Simulation summary

When a (100) film of SrCu2As2 (about 11 Å thick (on the ordered crystal's own axes), with Ni for the outermost Cu) is calculated with r²SCAN, the mean density of states in a window of roughly ±0.2 eV centred on E_F is 0.469 states/eV per atom.
We ran HSE on a (100)-oriented TaPd3 surface [Pmmn] (film thickness 9.1 Å) and found that its mean density of states in a window of roughly ±0.2 eV centred on E_F is 0.546 states/eV per atom.
When the (010) surface of Ta2W4Mo [Cm] (11.2 Å film) is calculated with r²SCAN, the mean density of states in a window of roughly ±0.2 eV centred on E_F is 0.586 states/eV per atom.
We ran r²SCAN on a (100)-oriented TaZn8 surface [I4/mmm] (film thickness 4.1 Å) and found that its mean density of states in a window of roughly ±0.2 eV centred on E_F is 0.569 states/eV per atom.